{"compound": "BaSn3O4", "space_group": "P-62c", "method": "HSE", "calculated smallest valence-to-conduction band gap at the same k-point [eV]": 2.558, "hole eff. mass (directional harmonic avg.) [m_e]": 0.831}